Computed values

When Rb3Te (rubidium telluride) (Pnma) is calculated with r²SCAN (remark: the magnetic order is undecided), the magnetic moment is 0.18 μB/atom.
We ran r²SCAN on ordered In1.75Al0.25O3 (P4_2/nmc) and found that its magnetic moment is 0.00 μB/atom.
When PbCuOTe (P4/nmm) is calculated with r²SCAN, the magnetic moment is 0.00 μB/atom.
When Sc3MgC (scandium magnesium carbide) (Pm-3m) is calculated with r²SCAN (remark: the magnetic order is undecided), the magnetic moment is 0.19 μB/atom.
We ran r²SCAN on RuTa2O6 (ruthenium tantalum oxide) (P4_2/mnm) and found that its magnetic moment is 0.00 μB/atom.
We ran r2SCAN+U on Na6Cu3Ti2SnO12 (C2/m) (remark: the magnetic order is undecided) and found that its magnetic moment is 0.12 μB/atom.
When Sc3ReOs2Ge2B (Amm2) is calculated with r²SCAN, the magnetic moment is 0.00 μB/atom.
We ran r²SCAN on Mg4FeS5 (magnesium iron sulfide) (R-3m) and found that its magnetic moment is 0.00 μB/atom.
We ran r2SCAN+rVV10 on GeBr2 (P21/m) and found that its magnetic moment is 0.00 μB/atom.
When Pd2HfS6 (palladium hafnium sulfide) (R-3m) is calculated with r2SCAN+rVV10, the magnetic moment is 0.00 μB/atom.
When NiVSi2O7 (P1) is calculated with r2SCAN+U, the magnetic moment is 0.00 μB/atom.
We ran r²SCAN on ordered Ba0.5Ca0.5O2 (P-1) and found that its magnetic moment is 0.00 μB/atom.